Na4PdPtH4 (space group Cmmm) was studied in PBEsol (remark: without LO-TO splitting), where its highest phonon wavenumber at q = 0 (without LO–TO splitting) equals 2000 1/cm.

Within GAM, PtAuCuIn (space group F222) is found to have an electronic DOS in a window of about ±0.4 eV centered on the Fermi energy of 0.357 states/eV per atom.

MgCd2HgTe4 (space group Pm, No. 6) (P = 4 GPa) was studied in HSE06, where its calculated smallest direct gap equals 1.532 eV.

Within r2SCAN, TaNb5 (space group Cmmm) is found to have a calculated Eg of 0.0 eV.